DFT results

| Compound | Symmetry | Method | Remark | Energy relative to the composition-weighted average of La3CuO6 and Y3CuO6 in their P2/m forms [meV/atom] |
|---|---|---|---|---|
| CuYLa2O6 | P2/m | SevenNet-0 (machine-learned potential) | doubtful: the cell and its end members may not have kept one structure | 36.98 |